Simulation summary

Calculations on F on O's site in amorphous In-Zn oxide (In:Zn = 1:1) (mean over sites) with DD-PBE0 (remark: a learned potential made the glass; not checked against measurements; the sites that gave a value needn't be typical; some of the neutral vacancies are shallow in r2SCAN, and may ionise in a larger cell) yield a Fermi level, counted upwards from the conduction band minimum, at which the ion takes two electrons and parts into a neutral O vacancy and a distant ion (charge +1) of 0.44 eV.

With HSE06 (relaxed in HSE06), we obtain for a single Cl-for-O substitution in an amorphous oxide with cation composition In:Ga:Zn = 2:1:2 (first shell of the O site before the defect is introduced: Zn at 1.98 Å, In at 2.08 and 2.09 Å) (remark: a learned potential made the glass; not checked against measurements; one site in one model) a Fermi level, counted upwards from the conduction band minimum, at which the ion takes two electrons and parts into a neutral O vacancy and a distant ion (charge +1) of 0.28 eV.

With HISS, we obtain for a single F-for-O substitution in an amorphous oxide with cation composition In:Ga:Zn = 2:1:3 (O site, pre-substitution d(O–Ga) = 1.84 Å, d(O–Zn) = 2.00 Å, d(O–Ga) = 2.15 Å, d(O–In) = 2.18 Å) (remark: a learned potential made the glass; not checked against measurements; one site in one model) a Fermi level, counted upwards from the conduction band minimum, at which the ion takes two electrons and parts into a neutral O vacancy and a distant ion (charge +1) of 0.30 eV.

Calculations on one Cl atom replacing one O atom in a-InGaZnO₄ at a reduced density of 5.24 g/cm³ (at an O site with original Zn–O bonds of 2.02 and 2.04 Å and In–O bonds of 2.22 and 2.23 Å) with HISS (remark: a learned potential made the glass; not checked against measurements; one site in one model) yield a Fermi level, counted upwards from the conduction band minimum, at which the ion takes two electrons and parts into a neutral O vacancy and a distant ion (charge +1) of 0.37 eV.